{"formula": "Ba₂(C₂O₄)(O₂)", "sg": "C2/m, monoclinic", "xc": "DFT-r2SCAN", "electronic dielectric permittivity ε_el (r2SCAN meta-GGA)": 2.78}
{"formula": "Cs₂GeSi", "sg": "C2/c, monoclinic", "xc": "DFT-r2SCAN", "ρ [g/cm³]": 3.78}
{"formula": "CoScZrO5", "sg": "P4mm", "xc": "r2SCAN+U", "ρ [g/cm³]": 4.20, "energy relative to competing phases [meV atom⁻¹]": 211}
{"formula": "cubic titanium(II) hydride", "case": "(331) facet", "xc": "DFT-r2SCAN", "work function [eV]": 3.62}
{"formula": "Li₂Ba₄TiTcO₆F₆", "sg": "I4/mmm, tetragonal", "xc": "DFT-HSE06", "theoretical E_g^dir [eV]": 2.64}
{"formula": "CuMgMo₂N₃", "sg": "P3m1, trigonal", "xc": "DFT-r2SCAN", "atomic volume [Å³/atom]": 10.2}
{"formula": "La₂AlWN₅", "sg": "P4₂/mbc, tetragonal", "xc": "DFT-r2SCAN", "ΔH_f [eV per atom]": -1.33}
{"formula": "Zn₂BeIn₄Te₉", "sg": "C2, monoclinic", "case": "(20-1) facet", "xc": "r2SCAN+rVV10", "remark": "may be polar", "surface energy per unit area [J m-2]": 0.55}
{"formula": "Cu₂Ga₂O₅", "sg": "P-1, triclinic", "xc": "DFT-r2SCAN", "largest local moment [μ_B]": 0.60, "saturation magnetic polarisation J_s [T]": 0.00, "FM stabilisation energy against the most favourable competing order [meV per magnetic atom]": -60}
{"formula": "CrZn₃P₄", "sg": "C2/m, monoclinic", "xc": "r2SCAN+rVV10", "ΔH_f [eV per atom]": -0.08}
{"formula": "MnScTiO₅", "sg": "P2₁2₁2₁, orthorhombic", "xc": "r2SCAN+U", "largest local moment [μ_B]": 3.29, "saturation magnetic polarisation J_s [T]": 0.00, "FM stabilisation energy against the most favourable competing order [meV per magnetic atom]": -4}
{"formula": "NaCaGd₂Y₃O₅Br₂Cl₄", "sg": "Cm, monoclinic", "xc": "DFT-r2SCAN", "ΔH_f [eV per atom]": -3.00}